Task: estimate the DFT-r2SCAN result for H at an interstitial site (H_i) in PdLa2Ge6 (space group No. 64).
Answer: binding energy of one added H atom -0.16 eV, volume that one added H atom takes up 0.6 Å³ and change of the cell's net moment with one H atom added 0.00 μB

Q: What does DFT-r2SCAN give for InHg2Ti4C3 (space group No. 160)?
A: The magnetic moment is 0.00 μB per atom.

Q: What does DFT-r2SCAN give for Au2Ba3Se2 (space group No. 164)?
A: The magnetic moment is 0.00 μB per atom.

Task: estimate the OFR2 result for Fe5As4 (space group I4/m).
Answer: formation energy -0.15 eV per atom